GGA-PBE run on GeTiO3, isolated sheet finished: electron affinity = 3.9 eV
GGA-PBEsol run on BC2N (space group P2221, no. 17), (110) facet, thickness t = 7.7 Å finished: electron affinity = 4.7 eV
HSE06 hybrid DFT run on SrCaPBr (space group P4/mmm, no. 123), (110) facet, thickness t = 6.1 Å finished: electron affinity = 2.2 eV
B3LYP run on chromatite (CaCrO4), (110) facet, thickness t = 13.0 Å (remark: doubtful) finished: electron affinity = 4.9 eV